Computed values

| compound | space group | system | theory | remark | hafnium-177 hyperfine interaction tensor eigenvalue closest to zero [MHz] | ¹⁷⁷Hf HFC principal value A_ii (second largest in magnitude) [MHz] | ¹⁷⁷Hf A-tensor eigenvalue of largest magnitude [MHz] |
|---|---|---|---|---|---|---|---|
| HfO2 | Pca21, orthorhombic | C_O–C_O, charge +1, spin 1/2, on the O site with 4 Hf at a mean 2.18 Å and the O site with 4 Hf at a mean 2.18 Å, about C1 symmetry, nucleus: Hf with 6 O at 1.97 to 2.48 Å and 2 C at 2.27 to 2.29 Å, 2.27 Å from the atom with the most spin | HSE06 hybrid DFT | hardly checked against measurements for such a metal; the electron may be partly the host's own; the orbital term is left out, and may be large; the isotropic part lacks core polarization | -9.32 | -24.6 | -30.2 |